Simulation summary

amorphous InGaZnO4 of low density (4.75 g/cm³), Zn atom (bonded to 4 O; 2.86 Å from the defect) at an O vacancy (charge +2; the missing O was bonded to 1 Ga and 2 Zn; nearest metals Ga at 2.5 Å, Zn at 2.8 Å, Zn at 2.9 Å, In at 3.0 Å and Ga at 3.7 Å) | r2SCAN (remark: not checked against measurements; a learned potential made the glass; without the cell's charged background, about 0.2 eV higher per unit of positive charge; with the core hole its sign may differ) | initial-state Zn 1s core-level binding energy shift relative to the Zn average in the defect-free film -0.01 eV | Zn 1s binding energy shift in the initial-state approximation, relative to the same atom without the defect 0.44 eV
amorphous oxide with a metal composition of In:Ga:Zn = 4:2:3, Zn atom (neighbours O at 1.88, 1.96, 1.97 and 2.02 Å; nearest metal Zn at 2.98 Å; 2.59 Å from the defect) at interstitial H (charge +1; as a hydroxyl; nearest metals Zn at 2.4 Å, In at 2.5 Å, Zn at 2.6 Å, In at 2.7 Å and Ga at 3.0 Å) | r2SCAN (remark: not checked against measurements; a learned potential made the glass; without the cell's charged background, about 0.2 eV higher per unit of positive charge; with the core hole its sign may differ) | initial-state Zn 1s core-level binding energy shift relative to the Zn average in the defect-free film 0.34 eV | Zn 1s binding energy shift in the initial-state approximation, relative to the same atom without the defect 0.58 eV
amorphous gallium-zinc oxide (1:5 Ga:Zn), Zn atom (bonded to 4 O; 3.92 Å from the defect) at an O vacancy (charge +2; the missing O was bonded to 4 Zn; nearest metals Zn at 2.1 Å, Zn at 2.3 Å, Zn at 2.3 Å, Zn at 2.4 Å and Zn at 2.9 Å) | r2SCAN (remark: not checked against measurements; a learned potential made the glass; without the cell's charged background, about 0.2 eV higher per unit of positive charge; with the core hole its sign may differ) | initial-state Zn 1s core-level binding energy shift relative to the Zn average in the defect-free film 0.05 eV | Zn 1s binding energy shift in the initial-state approximation, relative to the same atom without the defect 0.04 eV
amorphous indium-zinc oxide (1:3 In:Zn), Zn atom (bonded to 5 O; to 4 O without the defect; 2.30 Å from the defect) at interstitial H (charge -1; as a hydroxyl; nearest metals Zn at 2.3 Å, Zn at 2.5 Å, Zn at 2.6 Å, In at 2.7 Å and Zn at 3.0 Å) | r2SCAN (remark: not checked against measurements; a learned potential made the glass; it may ionize in a larger cell; metals trap two of the electrons, and in HSE06 such forms are almost never as stable as charge +1; without the cell's charged background, about 0.2 eV higher per unit of positive charge; with the core hole its sign may differ) | initial-state Zn 1s core-level binding energy shift relative to the Zn average in the defect-free film 0.28 eV | Zn 1s binding energy shift in the initial-state approximation, relative to the same atom without the defect -0.08 eV
amorphous In-Zn oxide (In:Zn = 2:1), Zn atom (bonded to 3 O; to 4 O without the defect; 2.56 Å from the defect) at an O vacancy (charge 0; the missing O was bonded to 2 In and 2 Zn; nearest metals In at 1.7 Å, Zn at 2.2 Å, In at 2.4 Å, Zn at 2.6 Å and Zn at 3.3 Å) | r2SCAN (remark: not checked against measurements; a learned potential made the glass; with the core hole its sign may differ) | initial-state Zn 1s core-level binding energy shift relative to the Zn average in the defect-free film 0.69 eV | Zn 1s binding energy shift in the initial-state approximation, relative to the same atom without the defect 0.78 eV
amorphous oxide with a metal composition of In:Ga:Zn = 2:1:2, Zn atom (bonded to 5 O; 3.84 Å from the defect) at an O vacancy holding one H (charge +1; as H on metal; the missing O was bonded to 1 In, 1 Ga and 1 Zn; nearest metals Ga at 1.8 Å, Zn at 1.9 Å, In at 2.2 Å, In at 3.5 Å and Ga at 3.5 Å) | r2SCAN (remark: not checked against measurements; a learned potential made the glass; without the cell's charged background, about 0.2 eV higher per unit of positive charge; with the core hole its sign may differ) | initial-state Zn 1s core-level binding energy shift relative to the Zn average in the defect-free film -0.55 eV | Zn 1s binding energy shift in the initial-state approximation, relative to the same atom without the defect 0.06 eV
amorphous In-Ga-Zn oxide (In:Ga:Zn = 3:1:1), Zn atom (neighbours O at 1.93, 1.94, 1.99 and 2.06 Å; nearest metal In at 2.96 Å; 2.71 Å from the defect) at interstitial H (charge +1; as a hydroxyl; nearest metals Ga at 2.4 Å, Zn at 2.7 Å, Zn at 2.8 Å, Zn at 2.9 Å and Ga at 3.0 Å) | r2SCAN (remark: not checked against measurements; a learned potential made the glass; without the cell's charged background, about 0.2 eV higher per unit of positive charge; with the core hole its sign may differ) | initial-state Zn 1s core-level binding energy shift relative to the Zn average in the defect-free film 0.14 eV | Zn 1s binding energy shift in the initial-state approximation, relative to the same atom without the defect 0.29 eV
amorphous oxide with a metal composition of In:Ga:Zn = 1:1:2, Zn atom (bonded to 4 O; to 5 O without the defect; 2.32 Å from the defect) at an O vacancy (charge +2; the missing O was bonded to 1 In and 3 Zn; nearest metals In at 2.1 Å, Zn at 2.3 Å, Zn at 2.5 Å, Zn at 2.8 Å and Ga at 3.4 Å) | r2SCAN (remark: not checked against measurements; a learned potential made the glass; without the cell's charged background, about 0.2 eV higher per unit of positive charge; with the core hole its sign may differ) | initial-state Zn 1s core-level binding energy shift relative to the Zn average in the defect-free film 0.57 eV | Zn 1s binding energy shift in the initial-state approximation, relative to the same atom without the defect 0.50 eV
amorphous gallium-zinc oxide (1:2 Ga:Zn), Zn atom (bonded to 4 O; 2.70 Å from the defect) at an O vacancy (charge 0; the missing O was bonded to 2 Ga and 1 Zn; nearest metals Ga at 1.5 Å, Ga at 1.6 Å, Zn at 2.0 Å, Zn at 2.7 Å and Zn at 3.6 Å) | r2SCAN (remark: not checked against measurements; a learned potential made the glass; with the core hole its sign may differ) | initial-state Zn 1s core-level binding energy shift relative to the Zn average in the defect-free film 0.24 eV | Zn 1s binding energy shift in the initial-state approximation, relative to the same atom without the defect 0.18 eV
amorphous indium-zinc oxide (1:5 In:Zn), Zn atom (with a share of the trapped electrons; neighbours O at 1.92 and 2.03 Å; H at 2.01 Å; nearest metal Zn at 2.44 Å; 2.01 Å from the defect) at an O vacancy holding one H (charge -1; as H on metal; the missing O was bonded to 4 Zn; nearest metals Zn at 1.8 Å, Zn at 1.9 Å, Zn at 2.1 Å, Zn at 2.7 Å and Zn at 3.1 Å) | r2SCAN (remark: not checked against measurements; a learned potential made the glass; it may ionize in a larger cell; metals trap two of the electrons, and in HSE06 such forms are almost never as stable as charge +1; without the cell's charged background, about 0.2 eV higher per unit of positive charge; with the core hole its sign may differ) | initial-state Zn 1s core-level binding energy shift relative to the Zn average in the defect-free film 1.29 eV | Zn 1s binding energy shift in the initial-state approximation, relative to the same atom without the defect 1.17 eV
amorphous oxide with a metal composition of In:Ga:Zn = 1:1:4, Zn atom (bonded to 4 O; 3.60 Å from the defect) at interstitial H (charge -1; as H on metal; nearest metals Zn at 1.7 Å, Zn at 1.8 Å, Zn at 2.4 Å, Zn at 2.6 Å and Zn at 2.6 Å) | r2SCAN (remark: not checked against measurements; a learned potential made the glass; usually not the lowest form at this charge; without the cell's charged background, about 0.2 eV higher per unit of positive charge; with the core hole its sign may differ) | initial-state Zn 1s core-level binding energy shift relative to the Zn average in the defect-free film 0.23 eV | Zn 1s binding energy shift in the initial-state approximation, relative to the same atom without the defect 0.02 eV
amorphous oxide with a metal composition of In:Ga:Zn = 1:3:2, Zn atom (bonded to 4 O; 2.88 Å from the defect) at interstitial H (charge -1; as H on metal; nearest metals Ga at 1.6 Å, Ga at 2.5 Å, Zn at 2.8 Å, Zn at 2.9 Å and Zn at 3.4 Å) | r2SCAN (remark: not checked against measurements; a learned potential made the glass; usually not the lowest form at this charge; includes a lasting rearrangement of the glass; without the cell's charged background, about 0.2 eV higher per unit of positive charge; with the core hole its sign may differ) | initial-state Zn 1s core-level binding energy shift relative to the Zn average in the defect-free film -0.40 eV | Zn 1s binding energy shift in the initial-state approximation, relative to the same atom without the defect -0.06 eV
amorphous indium-zinc oxide (1:2 In:Zn), Zn atom (bonded to 4 O; 3.34 Å from the defect) at an O vacancy holding one H (charge +1; as H on metal; the missing O was bonded to 1 In and 2 Zn; nearest metals Zn at 1.9 Å, In at 2.0 Å, Zn at 2.0 Å, In at 3.2 Å and Zn at 3.3 Å) | r2SCAN (remark: not checked against measurements; a learned potential made the glass; without the cell's charged background, about 0.2 eV higher per unit of positive charge; with the core hole its sign may differ) | initial-state Zn 1s core-level binding energy shift relative to the Zn average in the defect-free film 0.52 eV | Zn 1s binding energy shift in the initial-state approximation, relative to the same atom without the defect 0.09 eV
amorphous oxide with a metal composition of In:Ga:Zn = 3:1:2, Zn atom (bonded to 4 O; 3.58 Å from the defect) at interstitial H (charge +1; as a hydroxyl; nearest metals Zn at 2.3 Å, Zn at 2.4 Å, In at 2.6 Å, In at 2.6 Å and In at 2.8 Å) | r2SCAN (remark: not checked against measurements; a learned potential made the glass; without the cell's charged background, about 0.2 eV higher per unit of positive charge; with the core hole its sign may differ) | initial-state Zn 1s core-level binding energy shift relative to the Zn average in the defect-free film 0.09 eV | Zn 1s binding energy shift in the initial-state approximation, relative to the same atom without the defect -0.17 eV
amorphous oxide with a metal composition of In:Ga:Zn = 5:1:6, Zn atom (bonded to 4 O; to 5 O without the defect; 2.27 Å from the defect) at an O vacancy (charge 0; the missing O was bonded to 2 In, 1 Ga and 1 Zn; nearest metals Ga at 1.6 Å, In at 1.8 Å, Zn at 2.3 Å, In at 2.7 Å and In at 3.5 Å) | r2SCAN (remark: not checked against measurements; a learned potential made the glass; with the core hole its sign may differ) | initial-state Zn 1s core-level binding energy shift relative to the Zn average in the defect-free film 0.53 eV | Zn 1s binding energy shift in the initial-state approximation, relative to the same atom without the defect 0.80 eV
amorphous indium-zinc oxide (1:1 In:Zn), Zn atom (bonded to 4 O; 3.04 Å from the defect) at an O vacancy (charge +2; the missing O was bonded to 4 In; nearest metals In at 2.1 Å, In at 2.3 Å, In at 2.6 Å, In at 2.7 Å and Zn at 3.0 Å) | r2SCAN (remark: not checked against measurements; a learned potential made the glass; includes a lasting rearrangement of the glass; without the cell's charged background, about 0.2 eV higher per unit of positive charge; with the core hole its sign may differ) | initial-state Zn 1s core-level binding energy shift relative to the Zn average in the defect-free film -0.03 eV | Zn 1s binding energy shift in the initial-state approximation, relative to the same atom without the defect 0.02 eV
amorphous oxide with a metal composition of In:Ga:Zn = 2:1:3, Zn atom (bonded to 4 O and 1 H; to 5 O without the defect; 2.01 Å from the defect) at an O vacancy holding one H (charge +1; as H on metal; the missing O was bonded to 1 In, 2 Ga and 1 Zn; nearest metals Ga at 1.8 Å, Zn at 2.0 Å, Ga at 2.3 Å, In at 2.6 Å and In at 3.3 Å) | r2SCAN (remark: not checked against measurements; a learned potential made the glass; without the cell's charged background, about 0.2 eV higher per unit of positive charge; with the core hole its sign may differ) | initial-state Zn 1s core-level binding energy shift relative to the Zn average in the defect-free film 0.10 eV | Zn 1s binding energy shift in the initial-state approximation, relative to the same atom without the defect 0.17 eV
amorphous oxide with a metal composition of In:Ga:Zn = 1:3:6, Zn atom (bonded to 4 O; 3.88 Å from the defect) at an O vacancy (charge 0; the missing O was bonded to 1 In, 2 Ga and 1 Zn; nearest metals Ga at 1.6 Å, Ga at 1.7 Å, Zn at 1.8 Å, In at 2.8 Å and Ga at 3.2 Å) | r2SCAN (remark: not checked against measurements; a learned potential made the glass; with the core hole its sign may differ) | initial-state Zn 1s core-level binding energy shift relative to the Zn average in the defect-free film 0.32 eV | Zn 1s binding energy shift in the initial-state approximation, relative to the same atom without the defect -0.14 eV